Simulation summary

Si₀.₅Ge₀.₅(100) with the buckled-dimer p(2×2) reconstruction, originally bare, with an adsorbed H density of 13.1 atoms nm⁻², 1.23 nm² supercell by r2SCAN+rVV10 (remark: a rebuilt layer, which a real surface needn't reach; from a provisional projection; one random arrangement of the alloy) → mean back-bond ICOHP before the modification step for surface silicon that takes up 1 added H (only bonds to germanium and silicon that remain intact) -5.14 eV, mean ICOHP of the unbroken Si–Ge and Si–Si backbonds after surface modification (surface Si bound to 1 of the added H atoms) -5.45 eV